- a-InGaZnO (In:Ga:Zn = 2:1:3), In atom (bonded to 6 O at 2.10 to 2.25 Å), defect-free quenched configuration #5: LAK on r2SCAN geometries (remark: such values missed their lab check, which had only other elements; a learned potential made the glass) ¹¹⁵In nuclear quadrupole coupling constant (C_Q) 123 MHz